Calculated properties

| formula | symmetry | system | theory | result |
|---|---|---|---|---|
| Ti4MoIr3 | I4/mmm | - | r²SCAN | a-axis resistivity at 300 K 28 uOhm cm; ρ (I ∥ c) at 300 K 50 uOhm cm |
| post-perovskite CaPtO3 | - | - | r²SCAN | convex hull distance ΔE_hull 0.0 meV atom⁻¹; cohesive energy per atom 5.05 eV atom⁻¹; density ρ 8.23 g/cm3; formation energy with SOC -1.811 eV atom⁻¹ |
| MgGeO3 ilmenite | - | - | r²SCAN | thermal expansion contribution to the band gap temperature coefficient at 300 K -0.24 meV/K; zero-point lattice expansion (ZPLE) contribution to the band gap ZPR -100 meV; band gap shift at 300 K due to zero-point and thermal lattice expansion -135 meV |
| grattarolaite (Fe3O3(PO4)) | R3m | P 2p3/2 core level | r2SCAN+U | core-level binding energy referenced to the VBM 132.65 eV |